Simulation summary

Q: What does HSE06-D3(BJ)//r2SCAN+rVV10 give for the etch step (*Ge)(*GeH)(*Si)Si(OH) + H2O(g) → (*GeH)(*Si)Si(OH)2 + *GeH (H2O breaking the Si-Ge back bond) on Si0.5Ge0.5(100)-2×1 with one H saturating the dangling bond of each dimer atom (initial d(Si–O) = 1.66 Å, d(Si–Si) = 2.36 Å, d(Si–Ge) = 2.40 and 2.47 Å at the reacting Si, 2.40 Å bond cleaved, 1.22 nm² supercell) (remark: r2SCAN+rVV10 missed its lab check on barriers; one random arrangement of the alloy)?
A: The activation barrier (from the adsorbed state) is 1.57 eV, the transition-state energy (relative to the separated reactants) is 1.07 eV and the reverse barrier is 1.12 eV.

Task: estimate the HSE06-D3(BJ)//r2SCAN+rVV10 result for the etch step *Hf + *OH + HF(g) + NH3(g) → *Hf-F + H2O(g) + NH3(g) (HF turning OH into H2O, with NH3 as the proton's relay) on monoclinic HfO2(001) after amination, with 3.8 bridging NH2 and 3.8 bridging OH per nm² (A = 1.06 nm² per surface cell) (remark: not checked against measurements; the barrier may be largely the molecule's release from another site; the surface is metastable, as it has a lower form).
Answer: activation barrier (from the adsorbed state) 0.65 eV and transition-state energy (relative to the separated reactants) -1.10 eV

Task: estimate the RPBE//r2SCAN+rVV10 result for the reaction BCl3(g) + H* → BCl2* + HCl(g) (exchange with a surface group; the two bonds swap partners) at a surface Si atom that is rebonded to a step on hydrogen-terminated Si(001)-2×1 surface with SB steps in the rebonded configuration (lateral cell area of 4.73 nm²) (remark: not checked against measurements).
Answer: activation barrier (from the adsorbed state) 1.55 eV, transition-state energy (relative to the separated reactants) 1.81 eV, reverse barrier (from the adsorbed products) 0.62 eV and overall barrier (largest rise from any state to a later one, desorption included) 1.81 eV

Task: estimate the rev-vdW-DF2//r2SCAN+rVV10 result for the reaction O-H* + O-AlMe(OiPr)* → (O)2Al(OiPr)* + CH4 (later ligand exchange; following O-H* + AlMe2(OiPr) → O-AlMe(OiPr)* + CH4; the grafted Al is bonded to one O and one OH of the surface) on hydroxylated α-Al2O3(0001) surface (15.3 bridging OH nm⁻²) (lateral cell area of 1.37 nm²) (remark: r2SCAN+rVV10 missed its lab check on barriers).
Answer: activation barrier 0.99 eV and reverse barrier (from the adsorbed products) 1.72 eV

Task: estimate the ωB97M-V//r2SCAN+rVV10 with a CCSD(T) cluster correction result for the etch step (*O)2(*S)SiF + HCl(g) → (*O)(*S)SiClF + *OH (HCl breaking the Si-O back bond; S in place of one of the site's O neighbours) on α-cristobalite SiO2(101) with 4.9 single silanols per nm² (1.63 nm² cell) (remark: r2SCAN+rVV10 missed its lab check on barriers).
Answer: activation barrier (from the adsorbed state) 1.60 eV, transition-state energy (relative to the separated reactants) 1.34 eV and reverse barrier 0.46 eV

Q: What does ωB97M-V//r2SCAN+rVV10 give for the reaction N-Si(SiCl3)Cl2* + NH3 → N-Si(SiCl3)Cl(NH2)* + HCl (co-reactant's ligand exchange; following N-H* + Si2Cl6 → N-Si(SiCl3)Cl2* + HCl; the grafted Si is bonded to one NH of the surface; SiCl3 = trichlorosilyl) on beta-Si3N4 (0001) surface, 6.0 NH2/nm² + 6.0 NH/nm² (lateral cell area of 1.50 nm²) (remark: r2SCAN+rVV10 missed its lab check on barriers; the saddle may be that of another motion)?
A: The activation barrier (from the adsorbed state) is 0.63 eV, the transition-state energy (relative to the separated reactants) is 0.08 eV, the reverse barrier (from an intermediate) is 0.35 eV and the overall barrier (largest rise from any state to a later one, desorption included) is 0.91 eV.

Q: What does HSE06-D3(BJ)//r2SCAN+rVV10 give for the reaction P(SiH3)3(g) → P(SiH3)2* + SiH3* (dissociative adsorption) at two bonded surface atoms (bare Ge and bare Ge) on Ge(110) surface with its remaining dangling bonds terminated by H (lateral cell area of 1.36 nm²) (remark: r2SCAN+rVV10 missed its lab check on barriers)?
A: The activation barrier (from the adsorbed state) is 0.36 eV, the transition-state energy (relative to the separated reactants) is -0.93 eV, the reverse barrier is 1.00 eV and the overall barrier (largest rise from any state to a later one) is 0.36 eV.

Task: estimate the RPBE//r2SCAN+rVV10 result for the reaction AsH3(g) → AsH2* + H* (dissociative adsorption) at the two atoms of one dimer (bare As and bare As) on bare c(4×4)β-reconstructed GaAs(001) surface (central dimer of the block, 1.28 nm² surface cell) (remark: r2SCAN+rVV10 missed its lab check on barriers).
Answer: activation barrier (from the adsorbed state) 1.58 eV, transition-state energy (relative to the separated reactants) 1.73 eV and overall barrier (largest rise from any state to a later one) 1.73 eV